{"formula": "ordered AlSe0.5S0.5", "sg": "#187", "xc": "rev-vdW-DF2", "remark": "without LO-TO splitting", "top zone-centre optical mode [cm⁻¹]": 473}
{"formula": "IrVTa5Sb", "sg": "#25", "xc": "SevenNet-l3i5 (machine-learned potential)", "remark": "without LO-TO splitting", "top zone-centre optical mode [cm⁻¹]": 229}
{"formula": "TiMnCoSn", "sg": "F-43m", "xc": "BEEF-vdW", "remark": "without LO-TO splitting", "top zone-centre optical mode [cm⁻¹]": 260}
{"formula": "Sc3Zn", "sg": "Pm-3m", "xc": "optPBE-vdW", "remark": "without LO-TO splitting", "top zone-centre optical mode [cm⁻¹]": 258}
{"formula": "C6H2F4O2", "sg": "#14", "xc": "r2SCAN+D3(BJ)", "remark": "without LO-TO splitting", "top zone-centre optical mode [cm⁻¹]": 3447}
{"formula": "BiPb2TaO6", "sg": "I4/m", "xc": "DFT-PBEsol", "remark": "without LO-TO splitting", "top zone-centre optical mode [cm⁻¹]": 764}
{"formula": "ordered Ga0.25Al0.75As", "sg": "#160", "case": "-3% (0001) biaxial strain, out-of-plane dimension fixed", "xc": "DFT-PBEsol", "remark": "without LO-TO splitting", "top zone-centre optical mode [cm⁻¹]": 400}
{"formula": "Ru4HfGe3", "sg": "#47", "xc": "PET-MAD-S 1.6 (machine-learned potential)", "remark": "without LO-TO splitting", "top zone-centre optical mode [cm⁻¹]": 241}
{"formula": "C6H15Cl3CuN2O", "sg": "Pna21", "case": "at 1 GPa", "xc": "CHGNet 0.3.0+D3(BJ) (machine-learned potential)", "remark": "without LO-TO splitting", "top zone-centre optical mode [cm⁻¹]": 3253}
{"formula": "SrCd2As2", "sg": "P-3m1", "case": "+1.6% uniaxial strain along [0001], other dimensions held", "xc": "SevenNet-0 (machine-learned potential)", "remark": "without LO-TO splitting", "top zone-centre optical mode [cm⁻¹]": 148}
{"formula": "SnAgPd2", "sg": "#123", "xc": "optPBE-vdW", "remark": "doubtful: it relaxed to a cell whose proportions differ from the given one's by over 8%; without LO-TO splitting", "top zone-centre optical mode [cm⁻¹]": 171}
{"formula": "MgCa3Si6", "sg": "#6", "xc": "MACE-MPA-0 (machine-learned potential)", "remark": "doubtful: it relaxed to a cell whose proportions differ from the given one's by over 8%; without LO-TO splitting", "top zone-centre optical mode [cm⁻¹]": 409}
{"formula": "Sc2SnN3", "sg": "P-3m1", "xc": "PET-OMAD-S (machine-learned potential)", "remark": "without LO-TO splitting", "top zone-centre optical mode [cm⁻¹]": 531}
{"formula": "Cu8Mo", "sg": "#139", "xc": "GFN1-xTB (tight binding)", "remark": "without LO-TO splitting", "top zone-centre optical mode [cm⁻¹]": 133}
{"formula": "BiInKH", "sg": "#156", "xc": "rev-vdW-DF2", "remark": "without LO-TO splitting", "top zone-centre optical mode [cm⁻¹]": 1310}
{"formula": "C34H20F4O2", "sg": "P-1", "case": "at 1.5 GPa", "xc": "HSE06+D3(BJ)", "remark": "without LO-TO splitting", "top zone-centre optical mode [cm⁻¹]": 3278}
{"formula": "ordered PbZnSe0.5Te1.5", "sg": "#115", "xc": "DFT-PBEsol", "remark": "without LO-TO splitting", "top zone-centre optical mode [cm⁻¹]": 184}
{"formula": "La2CuAu3Pb4", "sg": "P-4m2", "xc": "PET-MAD-S 1.6 (machine-learned potential)", "remark": "without LO-TO splitting", "top zone-centre optical mode [cm⁻¹]": 149}
{"formula": "C34H24Te2", "sg": "#15", "xc": "HSE06+D3(BJ)", "remark": "without LO-TO splitting", "top zone-centre optical mode [cm⁻¹]": 3229}
{"formula": "CaRuC", "sg": "P4/nmm", "xc": "PET-OMat-S (machine-learned potential)", "remark": "without LO-TO splitting", "top zone-centre optical mode [cm⁻¹]": 481}
{"formula": "V3CoGe2", "sg": "#156", "xc": "PET-OMat-S (machine-learned potential)", "remark": "without LO-TO splitting", "top zone-centre optical mode [cm⁻¹]": 315}
{"formula": "NiIr", "sg": "#141", "xc": "DFT-PBEsol", "remark": "without LO-TO splitting", "top zone-centre optical mode [cm⁻¹]": 256}
{"formula": "PdTa", "sg": "#221", "xc": "SevenNet-0 (machine-learned potential)", "remark": "without LO-TO splitting", "top zone-centre optical mode [cm⁻¹]": 92}
{"formula": "urea phase IV (CH4N2O)", "case": "at 0.5 GPa", "xc": "r2SCAN+D3(BJ)", "remark": "without LO-TO splitting", "top zone-centre optical mode [cm⁻¹]": 3613}
{"formula": "Pt5Mo3", "sg": "#65", "xc": "SevenNet-0 (machine-learned potential)", "remark": "without LO-TO splitting", "top zone-centre optical mode [cm⁻¹]": 175}
{"formula": "C12H11Cl3CoN6", "sg": "#2", "xc": "r2SCAN+D3(BJ)", "remark": "without LO-TO splitting", "top zone-centre optical mode [cm⁻¹]": 3434}
{"formula": "Cu2GaBSe4", "sg": "Ama2", "xc": "PET-OMat-S (machine-learned potential)", "remark": "without LO-TO splitting", "top zone-centre optical mode [cm⁻¹]": 610}
{"formula": "In2BaO4", "sg": "#11", "xc": "SevenNet-0 (machine-learned potential)", "remark": "without LO-TO splitting", "top zone-centre optical mode [cm⁻¹]": 484}
{"formula": "Nb7Ni", "sg": "Im-3m", "xc": "DFT-PBEsol", "remark": "without LO-TO splitting", "top zone-centre optical mode [cm⁻¹]": 251}
{"formula": "C4H7I2NS2", "sg": "Cc", "xc": "DFT-r2SCAN", "remark": "without LO-TO splitting", "top zone-centre optical mode [cm⁻¹]": 3154}
{"formula": "Cr2ThGe2", "sg": "#139", "xc": "MACE-MPA-0 (machine-learned potential)", "remark": "without LO-TO splitting", "top zone-centre optical mode [cm⁻¹]": 251}
{"formula": "Lu3In5", "sg": "Cmmm", "xc": "DFT-HSE06", "remark": "without LO-TO splitting", "top zone-centre optical mode [cm⁻¹]": 145}